DFT results

With HSEsol, we obtain for GdIn₄ (No. 11) a density of states within about 0.2 eV of the Fermi energy of 0.336 states/eV per atom, a spin polarization ratio near the Fermi energy of -6.65 % and a highest spin moment of any atom of 7.231 μB.
Calculations on Mn₂AlIn (No. 123) with DFT-LDA yield a density of states within about 0.2 eV of the Fermi energy of 0.606 states/eV per atom, a ⟨v_F⟩ of 3.836 10⁵ m/s, a spin polarization ratio near the Fermi energy of -38.15 % and a highest spin moment of any atom of 2.284 μB.
Calculations on NbV₄Rh (No. 216) with r²SCAN+rVV10 yield a density of states within about 0.2 eV of the Fermi energy of 1.203 states/eV per atom.
Calculations on TiMo4In (F-43m) with GGA-PBEsol yield a density of states within about 0.2 eV of the Fermi energy of 0.844 states/eV per atom, a shear modulus (VRH average) of 71.97 GPa, a Hill-averaged Young's modulus of 192.4 GPa, a second-order elastic constant C11 of 267.9 GPa, a second-order elastic constant C12 of 160.5 GPa and a second-order elastic constant C44 of 87.52 GPa.
Calculations on NbMoSi₂C₄ (No. 156) with GGA-PBEsol yield a density of states within about 0.2 eV of the Fermi energy of 0.464 states/eV per atom, a shear modulus (VRH average) of 80.07 GPa, a Hill-averaged Young's modulus of 213.2 GPa, a second-order elastic constant C11 of 361.2 GPa, a second-order elastic constant C12 of 129.2 GPa and a second-order elastic constant C13 of 129.3 GPa.
Calculations on rock-salt indium monotelluride (uniaxial strain ε = -2.4% along [111]) with HSE06 hybrid DFT yield a density of states within about 0.2 eV of the Fermi energy of 0.431 states/eV per atom and a ⟨v_F⟩ of 10.56 10⁵ m/s.
Calculations on Ru₃RhCo₆ (No. 156) (ε = +4.5% along [1-100], all other strain components zero) with HSE06 hybrid DFT yield a density of states within about 0.2 eV of the Fermi energy of 0.442 states/eV per atom, a spin polarization ratio near the Fermi energy of -12.18 % and a highest spin moment of any atom of 2.257 μB.
With r2SCAN meta-GGA, we obtain for V₇Rh (No. 229) a density of states within about 0.2 eV of the Fermi energy of 1.204 states/eV per atom, a shear modulus (VRH average) of 26.87 GPa, a Hill-averaged Young's modulus of 77.36 GPa, a second-order elastic constant C11 of 325.7 GPa, a second-order elastic constant C12 of 156.1 GPa and a second-order elastic constant C44 of 9.20 GPa.